DFT results

With MACE-MPA-0 (machine-learned potential), we obtain for NaLiCu₂TiSe₄ (P4̄2m, tetragonal) (remark: doubtful: the cell and its end members may not have kept one structure) an energy of mixing from NaCu3TiSe4 and NaLi3TiSe4 in the P-43m structure of -7.053 meV/atom.